Within PET-MAD-S 1.6 (machine-learned potential), KNbSe$_{3}$ [R3m] (pressurized to 1.5 GPa) is found to have a V/N of 26.8 Å³ per atom.
ordered W$_{0.5}$Mo$_{0.5}$Te$_{2}$ [P$\bar{6}$m2] was studied in optB88-vdW, where its V/N equals 26.9 Å³ per atom.